Task: estimate the Boltzmann equation in r2SCAN result for orthorhombic Ag2 Ba1 S4 Si1 (space group I222).
Answer: r2SCAN BTE mode-averaged phonon linewidth normalized by frequency at room temperature 11.01 %

Task: estimate the r2SCAN+rVV10 result for hexagonal ordered Ba$_{1.5}$Sr$_{1.5}$BiN (space group P6$_{3}$/mmc).
Answer: formation energy -1.09 eV per atom

Q: What does r2SCAN+rVV10 give for a (010)-oriented monoclinic La2 Tc2 U1 surface (space group C2/c)?
A: The surface energy per unit area is 1.24 J m-2.

Q: What does r²SCAN give for Na3Mg2SbS6 (space group C2/m)?
A: The magnetic moment per atom is 0.00 μB/atom.